compound & method & remark & result \\
\hline
the (20-23)[1-210] symmetric tilt grain boundary in hcp Hf & PBEsol & the same calculation in r2SCAN missed its lab check & specific grain boundary energy 0.742 J/m2 \\
Σ43 (335)[1-10] symmetric tilt grain boundary in fcc Al & RPBE & the same calculation in r2SCAN missed its lab check & specific grain boundary energy 0.417 J/m2 \\
the Σ17 (223)[1-10] symmetric tilt grain boundary in diamond-cubic Ge & r2SCAN & not checked against measurements; a lower structure may exist; may depend on the cell's size & specific grain boundary energy 0.426 J/m2; grain boundary expansion (excess volume per unit area) 0.24 Å \\
Σ73 (981)[-111] symmetric tilt grain boundary in bcc Mo & RPBE & the same calculation in r2SCAN missed its lab check & specific grain boundary energy 1.342 J/m2 \\
fcc gold bicrystal with a Σ3 [1$\bar{1}$0] asymmetric tilt boundary joining (771) and (113) planes & RPBE & the same calculation in r2SCAN missed its lab check; sensitive to the k-points & specific grain boundary energy 0.146 J/m2 \\
the (100) twin boundary in monoclinic HfO2 & HSE06 & not checked against measurements & specific grain boundary energy 0.071 J/m2 \\
Σ5 (210)[001] symmetric tilt grain boundary in bcc Fe & PBEsol & the same calculation in r2SCAN missed its lab check; the boundary has opposed moments & specific grain boundary energy 1.922 J/m2 \\
70° (1 0 1)/($\bar{5}$ $\bar{1}$ $\bar{2}$) asymmetric grain boundary in Os$_{2}$Al$_{3}$-type Ru$_{2}$Al$_{3}$ & PBEsol & not checked against measurements & interfacial energy of the grain boundary 1.46 J/m2 \\
Σ9 (771)/(-5-57)[1-10] asymmetric tilt grain boundary in rock-salt TiN & r2SCAN & not checked against measurements; a lower structure may exist & interfacial energy of the grain boundary 2.684 J/m2; V$_{exc}$ per unit area 0.85 Å \\
the asymmetric 46.4° grain boundary (12 -11 5)/(16 -3 -5) (Σ29) in CsCl-type RhAl & RPBE & not checked against measurements & interfacial energy of the grain boundary 1.4 J/m2 \\
(11$\bar{2}$2) symmetric tilt boundary about the [1$\bar{1}$00] axis in hexagonal close-packed Ru & PBEsol & the same calculation in r2SCAN missed its lab check & specific grain boundary energy 0.823 J/m2 \\
Σ5 (740)/(810) asymmetric tilt grain boundary with a [001] tilt axis in FCC Rh & PBEsol & the same calculation in r2SCAN missed its lab check & specific grain boundary energy 1.732 J/m2 \\
Σ31 (7-32)[11-2] symmetric tilt grain boundary in fcc Ir & RPBE & the same calculation in r2SCAN missed its lab check & specific grain boundary energy 1.555 J/m2 \\
the Σ37 (743)[-111] symmetric tilt grain boundary in CsCl-type NiAl & r2SCAN & not checked against measurements; a lower structure may exist; may depend on the cell's size & interfacial energy of the grain boundary 0.972 J/m2; V$_{exc}$ per unit area 0.16 Å \\
Σ9 (111)/(-1-15)[1-10] asymmetric tilt grain boundary in diamond-cubic Si & HSE06 & not checked against measurements & specific grain boundary energy 0.716 J/m2 \\
Σ17 (223)/[1$\bar{1}$0] symmetric tilt GB in a bcc W bicrystal & RPBE & the same calculation in r2SCAN missed its lab check & specific grain boundary energy 2.176 J/m2 \\